Calculated properties

HSE06 gives the Cu8In(110) surface (I4/mmm, no. 139) (11.0 Å film) a computed band gap of 0.00 eV.
HSE06 gives the Ba2PdCuP2(11-20) surface (P-6m2, no. 187) (6.2 Å film) a computed band gap of 0.00 eV.
LDA gives the (010) surface of Mo2SiGe3 (Cm) (4.9 Å film) a computed band gap of 0.00 eV.
TM gives the (010) surface of InAlSe2 (P-1) (20.2 Å film) a computed band gap of 0.87 eV.